{"compound": "V_ZnH_2 near the interface of amorphous HfO₂ on amorphous InGaZn₄O₇", "system": "2.2 angstroms inside the InGaZn₄O₇ (amorphous) from interface 1", "method": "HSE", "remark": "one site in one model; the defect moves or rebonds away from this site; includes a wider rearrangement of the stack; the passivant doesn't stay bonded at the defect; not checked against measurements", "energy gained by binding 2 separate interstitial H atoms from 5.8 Å into a-InGaZn₄O₇ (positive if bound), EF at the top of the a-InGaZn₄O₇ valence band [eV]": 1.05}